Simulation summary

Calculations on monoclinic LaYTa2O8 (space group P2, #3) with DFT-LDA yield an YTaO4–LaTaO4 mixing energy (P2/c endmembers as reference) of 13.24 meV atom⁻¹ and a hole effective mass (harmonic mean over directions) of 1.957 m_0.